diamond cubic silicon (space group Fd-3m), Au–H complex (Au_Si–H_i), charge -1, spin 1/2, about C1 symmetry, nucleus: Si with 3 Si at 2.32 to 2.35 Å, 1 Au at 2.45 Å and 1 H at 2.62 Å, with the most spin by hybrid DFT (HSE06) (remark: the isotropic part lacks core polarization) -> isotropic ²⁹Si hyperfine coupling a -111 MHz, axial ²⁹Si hyperfine coupling b (A∥ = a + 2b) -27.2 MHz